DFT results

Q: What does DFT (r2SCAN) give for Pd₁₂PtSn₃ [P4/mmm]?
A: The real part of the relative permittivity at 633 nm is -7.5 and the imaginary part of the relative permittivity at 633 nm is 24.

Task: estimate the hybrid DFT (HSE06) result for Rb₃TiBr₆ [P2₁/c].
Answer: calculated smallest direct band-gap energy Eg,dir 2.78 eV

Task: estimate the DFT (r2SCAN) result for PdAg6Au5 [Immm].
Answer: average volume of palladium atoms by Bader partitioning 16.6 Å3, average volume of silver atoms by Bader partitioning 15.7 Å3 and average volume of gold atoms by Bader partitioning 18.9 Å3

Q: What does r2SCAN + SOC give for CsAs₄O₆I [P6/mmm]?
A: The SOC-induced valence-band spin splitting is 0.00 meV, the valence-band linear Rashba/Dresselhaus spin-splitting coefficient is 0.00 eV Å, the spin splitting ΔCB is 0.00 meV and the spin-splitting parameter α of the conduction band is 0.00 eV Å.